Calculated properties

With r2SCAN ΔSCF on r2SCAN+rVV10 geometries, we obtain for a C atom (in C2H6O2Sb; bonded to 3 H and C) of the adsorbed product of the step O-Sb(OEt)2* + H2O → O-Sb(OH)(OEt)* + EtOH (earlier: Sb(OEt)3 binds at O-H and loses OEt as EtOH) on α-cristobalite SiO2(101) with 4.9 single silanols per nm² (coverage 0.61 per nm²) (remark: not checked against measurements; the product may have lower forms; less sure, as electrons probably drifted into a level that the hole pulls down) a core-level C 1s binding-energy shift (relative to C bonded to 3 H and C in gaseous Sb(OEt)3) of 0.14 eV and a final-state (screening) part of the C 1s shift (relative to C bonded to 3 H and C in gaseous Sb(OEt)3) of -0.62 eV. With HSE06 ΔSCF on r2SCAN+rVV10 geometries, we obtain for a C atom (bonded to 3 H and C; one of 3 alike) of intact adsorbed tBuOH on a-HfO2 (6.7 OH/nm²) (surface coverage 0.84 nm⁻²) (remark: not checked against measurements; one small patch, and a learned potential made the glass) a core-level C 1s binding-energy shift (relative to C bonded to 3 H and C in gaseous tBuOH) of -0.69 eV.